Simulation summary

silver cadmium gallium sulfide AgCd2GaS4 (space group I-42m, no. 121), Ga vacancy (V_Ga) / DFT-HSE06 (remark: further charges may be stable) / E(3+/+) - E_VBM: 0.47 eV / E_CBM - E(3+/+): 1.63 eV / E(+/-) - E_VBM: 1.00 eV / E_CBM - E(+/-): 1.10 eV / E(-/3-) - E_VBM: 1.91 eV / E_CBM - E(-/3-): 0.19 eV
orthorhombic yttrium tungstate (space group Pbcn, no. 60) / DFT-r2SCAN / ΔEf: -2.85 eV/atom; vs measured: formation enthalpy -4740 kJ/mol, or -2.89 eV/atom
bixbyite yttrium oxide, Ti_i diffusion, charge state +4 / DFT-r2SCAN (remark: r2SCAN's barrier changed by -0.51 eV from the smaller supercell to the larger, so it may not be converged in the cell's size; this method missed its lab check) / three-dimensional diffusion barrier: 1.83 eV
As2SeS2 (space group P2_1/c, no. 14), (101) surface plane, terminated by a half layer of As2S2, with AsSeS beneath, from the bulk band edges / r²SCAN+rVV10 / electron affinity χ: 4.36 eV
Ga4GeSb2Te (space group I-42m, no. 121), (110) surface plane, terminated by a half layer of Sb, with Ga beneath / r²SCAN+rVV10 / displacement of surface antimony atoms away from the middle of the slab: 0.47 Å
zircon-type hafnium silicate, H_i diffusion, charge state -1 / CCSD(T) embedded in RPA+ (remark: this method missed its lab check) / three-dimensional diffusion barrier: 0.40 eV
C11b Zr2Cu, dilute Al dopant / DFT-r2SCAN (remark: it replaces Cu) / dissolution energy at saturation: 0.60 eV / relaxation volume ΔV_rel: 5.9 Å³ per solute atom
Sr2ScTaO6 (space group P21/c), Mg on Sc's site / r²SCAN with HSE06 band edges (remark: further charges may be stable) / E(0/-) - E_VBM: 0.84 eV / E_CBM - E(0/-): 4.25 eV
LaNi0.5Pd0.5Ge2 (space group Cmcm, no. 63), random mixed crystal / DFT-r2SCAN / enthalpy of mixing: 0.0 meV per atom / interaction parameter Ω: 0.000 eV per shared site / volumetric mass density: 7.52 g/cm³ / departure of the cell volume from Vegard's law (positive if larger): 0.0 %
rhombohedral aluminum carbide (space group R-3m, no. 166), Al vacancy (V_Al), Wyckoff 6c, x = 0, y = 0, z = 0.29, in the chemical potential limit that most favors the defect / r²SCAN with HSE06 band edges / ΔEf(q = -2) with the Fermi energy at the VBM: 5.37 eV / ΔEf(q = -3) with the Fermi energy at the VBM: 7.04 eV
Y0.625La0.375VO3 (space group P2_1/c, no. 14), random mixed crystal / r²SCAN+U / mean absolute spin magnetic moment within V atomic spheres: 1.51 μB
Sb2(SO4)3 (antimony sulfate) (space group P2_1/c, no. 14), Zr-for-Sb substitution (Zr_Sb), atomic position 4e: 0.12, 0.2, 0.44 / r²SCAN with HSE06 band edges / E(+/0) - E_VBM: 4.16 eV / E_CBM - E(+/0): 1.42 eV / E(0/-) - E_VBM: 4.66 eV / E_CBM - E(0/-): 0.92 eV